Computed values

PBE run on MoW2S5Se, neutral S antisite on the W site (S_{W}) (next to 5 S and 1 Se) in a sheet, cell size N_atoms = 27 (remark: doubtful) finished: conduction band minimum below the vacuum level = 4.9 eV
optB88-vdW run on ThIr3B2 (P6/mmm) finished: density of states within about 0.4 eV of the Fermi energy = 0.375 states/eV per atom